Calculated properties

Si(001) with an overlayer of SiO<sub>2</sub>, Si atom (bonded to 4 O at 1.61 to 1.63 Å; 3.0 Å from the defect's centre; 5.3 Å into the amorphous SiO2 from the interface) at a Si dangling bond (backed by three O) (charge 0; spin moment 1 μB; 3.1 Å into the amorphous SiO2 from the interface) in a stack by HSE06 (remark: one small model of the interface) -> intrinsic-atomic-orbital (IAO) charge of Si (ground state) 1.84 e